transition-state theory on HSE06-D3(BJ)//r²SCAN+rVV10 predicts that the reaction O-Cr(acac)2* + H2O → O-Cr(OH)(acac)* + Hacac (co-reactant's ligand exchange; following O-H* + Cr(acac)3 → O-Cr(acac)2* + Hacac; the grafted Cr is bonded to one O and one OH of the surface) on alpha-cristobalite SiO2 (101) surface, single silanol coverage 4.9 /nm² (1.63 nm² cell) (remark: r2SCAN+rVV10 missed its lab check on barriers; a lower path may exist; the products lie above the transition state; the saddle may be that of another motion) has a log10 of the rate constant of crossing the barrier in s⁻¹ (from the adsorbed state, 300 °C) of 2.6 and a log10 of the rate constant of crossing the barrier in s⁻¹ (from the adsorbed state, 400 °C) of 4.1.

r²SCAN ΔSCF on r²SCAN+rVV10 geometries gives a C atom (bonded to 3 H and N; one of 6 alike) of intact adsorbed Al(NMe2)3 on monoclinic HfO2(-111) hydroxylated to 2.3 bridged and 2.3 terminal OH groups/nm² (coverage 0.76 per nm²) (remark: not checked against measurements) a core-level C 1s binding-energy shift (relative to C bonded to 3 H and N in gaseous Al(NMe2)3) of -1.35 eV, an initial-state part of the C 1s shift (relative to C bonded to 3 H and N in gaseous Al(NMe2)3) of -0.04 eV and a final-state (screening) part of the C 1s shift (relative to C bonded to 3 H and N in gaseous Al(NMe2)3) of -1.31 eV.

rev-vdW-DF2//r²SCAN+rVV10 gives the reaction BCl3(g) → BCl2* + Cl* (dissociative adsorption; BCl2 goes to the Ge rest atom and Cl to the Ge adatom) at an adatom and the nearest rest atom (bare Ge and bare Ge) on clean germanium (111) surface with a 2×2 array of adatoms (1.66 nm² cell) (remark: r2SCAN+rVV10 missed its lab check on barriers) an activation barrier (from the adsorbed state) of 0.44 eV, a transition-state energy (relative to the separated reactants) of -0.40 eV and a reverse barrier of 0.28 eV.

LAK on r²SCAN geometries gives an O atom (bonded to 3 In and 1 Zn; 3.38 Å from the defect) at interstitial H (charge +1; as a hydroxyl; nearest metals Zn at 2.5 Å, In at 2.6 Å, In at 2.7 Å, In at 3.1 Å and Zn at 3.1 Å) in amorphous indium-zinc oxide (2:1 In:Zn) (remark: such values missed their lab check; a learned potential made the glass; includes a lasting rearrangement of the glass) a quadrupole coupling C_Q of ¹⁷O of 2.56 MHz.

(RPA+rSE)@PBEsol//r²SCAN+rVV10 gives the reaction O(surface) + 2 HCl(g) → 2 Cl(surface) + H2O(g) on initially bare tetragonal SrTiO3(001), TiO2-ended, after replacing 2.5 O per nm² by 2 Cl each (1.21 nm² cell) (remark: not checked against measurements; rSE may overbind here) a mean reaction energy (from zero up to this coverage) of -1.55 eV.

HSE06 (partly with r²SCAN force constants) + T-matrix and Boltzmann transport gives Bi_{Ga} in β-Ga2O3 (octahedral Ga site, neutral, 1e20 defects/cm³) (remark: the same calculation in r2SCAN missed its lab check; the longest shear waves are probably too slow) a mean phonon-defect scattering rate from the force-constant change alone (1 THz) of 0.54 ns⁻¹.

r²SCAN gives an In atom (bonded to 5 O; 2.64 Å from the defect) at interstitial H (charge -1; as a hydroxyl; nearest metals In at 2.6 Å, In at 2.7 Å, In at 2.9 Å, In at 3.2 Å and In at 3.2 Å) in amorphous In2O3 (remark: not checked against measurements; a learned potential made the glass; metals trap two of the electrons, and in HSE06 such forms are almost never as stable as charge +1; includes a lasting rearrangement of the glass; without the cell's charged background, about 0.2 eV higher per unit of positive charge; with the core hole its sign may differ) an initial-state In 1s binding-energy shift (relative to its element's mean in the defect-free film) of 0.05 eV and an initial-state In 1s binding-energy shift (relative to the same atom without the defect) of 0.19 eV.

optB88-vdW//rev-vdW-DF2 predicts that SiHCl3* → SiCl3* + H* on C-precovered, Si-terminated Mo3Si(110) (8.9 C/nm²) (1.35 nm² cell) (remark: the same calculation in rev-vdW-DF2 missed its lab check on clean surfaces' barriers; the surface itself rearranges; an adsorbed state may be short-lived; may include a further rebuilding of the surface) has a reverse activation barrier from the separately adsorbed products of 1.75 eV.

optB88-vdW on rev-vdW-DF2 geometries gives an ordered monolayer of the phosphonic acid C4H11O3P (R-PO(OH)2 → RPO3* + H2, R = butyl) on pristine Au(111) (3.92 molecules per nm², 2 per cell) (remark: this kind of calculation missed its lab check; such changes were mostly too negative; noisy by about 0.05 eV; without the herringbone reconstruction) a change in work function on coating of 0.09 eV.

ωB97M-V/C-PCM//B3LYP-D4 gives the aqueous oxidation of the Si-Si bond of SiH(OH)-Si on an edge of a ten-atom cage cut from silicon and capped with H, as on a (100) face (a cluster model of silicon) by H2SO5 (3 further explicit waters, etchant at 1 mol/L, its parts already together, multistep oxidation) (remark: this method missed its lab check; the change with temperature is unreliable) a log10 of the Eyring rate per bond in s⁻¹ (80 °C, 1 mol/L of preassociated etchant) of -6.3 and a log10 of the Eyring rate per bond in s⁻¹ (130 °C, 1 mol/L of preassociated etchant) of -5.3.

HISS predicts that a Ga vacancy with added 3 H near the interface of amorphous Al2O3 on amorphous InGaZnO4 (2.2 Å into the amorphous InGaZnO4 from interface 1) (remark: one site in one model; includes a wider rearrangement of the stack; the same calculation in HSE06 missed its lab check) has a transition level above valence band of amorphous InGaZnO4 (+3/+2) of 1.63 eV.

G0W0@ωB97X-D3(BJ)//ωB97X-D3(BJ) predicts that gaseous PO2F (name: fluorodioxophosphorus) has a binding energy of occupied level 1 (counted from the highest, with levels of like energy grouped) of 13.2 eV, a binding energy of occupied level 2 (counted from the highest, with levels of like energy grouped) of 13.7 eV, a binding energy of occupied level 3 (counted from the highest, with levels of like energy grouped) of 14.6 eV, a binding energy of occupied level 4 (counted from the highest, with levels of like energy grouped) of 15.4 eV, a binding energy of occupied level 5 (counted from the highest, with levels of like energy grouped) of 15.7 eV and a binding energy of occupied level 6 (counted from the highest, with levels of like energy grouped) of 17.6 eV.